DFT results

Crystal & Case & Method & Remark & log10 of the relative uptake rate on Co(0001) versus SiO₂ at 150 °C \\
\hline
clean cobalt (0001) versus OH-terminated amorphous SiO₂ (4.1 OH/nm²) & initial uptake of tricarbonyl(trimethylenemethane)ruthenium after the inhibitor ethanol (100 Pa; a layer with a one-molecule gap in each cell wherever it stays), under 10 Pa of precursor & transition-state theory on r²SCAN+rVV10 (no better than guessing on published processes) & this method missed its lab check on sticking probabilities; first steps on ideal surfaces, not a film's selectivity; one patch of a glass that a learned potential made; the reference surface relaxed to a lower form; the slab has a lower form; this approach missed its lab check on selectivity; uptake on Co(0001) is rough & -4.5 \\